Simulation summary

TiV2MoN4 in P3m1, No. 156 | PET-OMat-S (machine-learned potential) (remark: without LO-TO splitting) | top zone-centre optical mode: 652 1/cm
BeZnTe2 in I-42d, No. 122 | rev-vdW-DF2 (remark: doubtful: it includes the strain energy of another functional's geometry) | ΔE relative to P-4m2: -13.72 meV per atom
RbCd3ZnPAs2 in Pmm2, No. 25 | r²SCAN | theoretical band-gap energy: 0.52 eV
NaCaAsO4 in I-4, No. 82 | PET-OMat-S+D3(BJ) (machine-learned potential) | arithmetic mean of the Voigt and Reuss shear moduli: 10.38 GPa | Young's modulus E in the Hill approximation: 28.58 GPa | elastic constant C11: 62.62 GPa | elastic constant C12: 37.78 GPa | elastic constant C13: 31.73 GPa | elastic constant C33: 37.90 GPa
In2Al2NSb3 in Amm2, No. 38 | HSE (remark: doubtful: the gap is so narrow that the bands may be inverted) | electron band mass: 0.40 m0
HfSn2GeO8 in C2/m, No. 12 | r²SCAN | theoretical minimum direct band gap: 2.701 eV
CoPt2Cu in C2/m | GGA-PBEsol | mean atomic volume: 13.2 Å3/atom
MgCdZn4O6 in P3m1, No. 156 | WC (remark: doubtful: it includes the strain energy of another functional's geometry) | ΔE_f: -1.56 eV atom⁻¹
Ba3ZnO in Pm-3m | HSE | ΔE_f: -1.02 eV atom⁻¹
CdLaYAl in F-43m, No. 216 | HSE | density of states within about 0.2 eV of the Fermi energy: 0.546 states/eV per atom | average Fermi velocity: 4.308 10⁵ m/s | arithmetic mean of the Voigt and Reuss shear moduli: 34.31 GPa | Young's modulus E in the Hill approximation: 85.57 GPa | elastic constant C11: 81.10 GPa | elastic constant C12: 44.02 GPa
TaIrGe in F-43m, No. 216 | WC | electron band mass: 0.26 m0
CdHg2ZnS4 in P3m1 | PET-OMAD-S (machine-learned potential) | ΔE_f: -0.43 eV atom⁻¹
Nb8AgPd3 in C2/m, No. 12 | GGA-PBEsol | longitudinal wave velocity of the polycrystalline aggregate: 5.449 km s⁻¹ | S-wave velocity of the polycrystalline material: 2.721 km s⁻¹ | Debye temperature Θ_D from the average sound velocity: 356.7 K
CuInAl3GaO8 in R3m | GGA-PBEsol (remark: without LO-TO splitting) | top zone-centre optical mode: 750 1/cm
CaAgGa2Ge in I4mm, No. 107 | GGA-PBEsol | bulk resistivity at room temperature: 18.4 μΩ-cm
BaZnO2 in P3121, No. 152, under uniaxial strain of -2.4% in the [0001] direction | HSE | theoretical band-gap energy: 4.04 eV